First-principles data

Formula, Symmetry, Case, observed, Method, Remark, Formation energy [eV atom⁻¹]
Cd2ScAl3O8, "R-3m, rhombohedral", -, -, DFT-PBEsol, -, -2.62
Li3La, "Pm-3m, cubic", -, -, PET-OMat-S (machine-learned potential), -, 0.26
Ag2NiSn, "F-43m, cubic", -, -, optB88-vdW, doubtful: it includes the strain energy of another functional's geometry, 0.15
ZrSe2, I41/amd, -, -, DFT (r2SCAN), -, -1.44
ordered In0.4Ga0.6N, "C2, monoclinic", -, -, PBE+D3(BJ), doubtful: it includes the strain energy of another functional's geometry, -0.30
Bi2Te2S, "R3m, rhombohedral", -, -, DFT (LDA), -, -0.24
MoSiC2, "P-4m2, tetragonal", -, -, PET-MAD-S 1.6 (machine-learned potential), -, 0.32
GeSc2SeTe3, -, sheet, -, SevenNet-l3i5 (machine-learned potential), -, -0.98
Ge3N4, P31c, -, Ge3N4 (phase not stated): formation enthalpy -15.7 kcal/mol (298 K), DFT-PBE, doubtful: it includes the strain energy of another functional's geometry, -0.04
Fe5Co3Ni2, "Cmmm, orthorhombic", -, -, revPBE, doubtful: it includes the strain energy of another functional's geometry, -0.03
GeSc4Te7, "P-3m1, trigonal", -, -, DFT (LDA), -, -1.00
SnGeSb4Se8, "Cm, monoclinic", -, -, SevenNet-0 (machine-learned potential), -, -0.23